rev-vdW-DF2 gives Sc2GeSb2Se7 [P-3m1] a hole effective mass (harmonic mean over directions) of 0.652 m_0.
MS2 gives HfTi3Si4 [P21/m] (P21/m order with 30% unlike pairs) (remark: doubtful: it includes the strain energy of another functional's geometry) a total-energy difference E − E(ordered Pm) of 2.680 meV/atom.
EAM (force field) gives Co₂Ni₃CuAl₆ [Cm] a Voigt–Reuss–Hill shear modulus of 24.34 GPa, a Young's modulus E in the Hill approximation of 67.65 GPa, an isotropic Poisson ratio (VRH) of 0.390, a longitudinal acoustic velocity (polycrystalline average) of 4.990 km/s, a polycrystalline shear wave velocity of 2.121 km/s and an elastic-constant Debye temperature T_D of 301.4 K.
PBE gives Na₈MnAs₄ [Fd-3m] a max. atomic spin moment m_s of 2.890 μB.
PET-OMat-S (machine-learned potential) gives NiCoB₂ [Pmn2₁] a lowest zone-center optical phonon frequency (negative if imaginary) of 187.1 cm⁻¹.
LDA predicts that cubic LaAlO₃ [Pm-3m] has a Voigt–Reuss–Hill shear modulus of 152.1 GPa, a Young's modulus E in the Hill approximation of 370.2 GPa, a single-crystal elastic constant C11 of 379.4 GPa, a single-crystal elastic constant C12 of 137.7 GPa and a single-crystal elastic constant C44 of 177.3 GPa.
PBEsol predicts that Ta2WRu [P4/mmm] (-1.5% uniaxial strain along [110]) has a lattice constant a of 3.161 angstrom, a c lattice constant of 6.377 angstrom, a density of 16.86 g/cm³, a mean nearest-neighbour (NN) spacing of 2.724 angstrom, a d_min(Ta–first shell) of 2.723 angstrom and a largest Ta–ligand distance in the first coordination shell of 2.768 angstrom.
GW (G0W0 from PBE) predicts that MgH4O2Cl2 [C2/m] has a calculated electronic band gap of 8.34 eV.
PBEsol predicts that wurtzite CdSe [P63mc] (+1.6% biaxial strain in the (0001) plane, other dimensions held) has a lowest zone-center optical phonon frequency (negative if imaginary) of 36.08 cm⁻¹.
PBE predicts that GeSi₂N₄ [P2₁/m] (biaxially strained by +1% in the (100) plane, cell otherwise fixed) has a strain energy E_s of 3.442 meV/atom and a mean biaxial stress (tension positive) of 5.017 GPa.
PBEsol predicts that ordered Zr₀.₅Ti₀.₅O₂ [I-4m2] (uniaxial strain ε = +0.5% along [110]) has a lattice constant a of 3.892 angstrom, a c lattice constant of 10.13 angstrom, a density of 4.396 g/cm³, a mean nearest-neighbour (NN) spacing of 1.980 angstrom, a d_min(O–first shell) of 1.964 angstrom and a largest O–ligand distance in the first coordination shell of 2.169 angstrom. In experiments on unstrained Zr0.5Ti0.5O2 (orthorhombic, Pbcn), the density is 5.15 g/cm³ (theoretical density from unit cell).
PBE gives SrCaNb2O6 [P4/mmm] a density of 5.154 g/cm³, a mean nearest-neighbour (NN) spacing of 2.186 angstrom, a lattice constant a of 5.719 angstrom, a c lattice constant of 4.034 angstrom and an average nearest-neighbor distance at the 6-coordinate Nb site of 2.020 angstrom.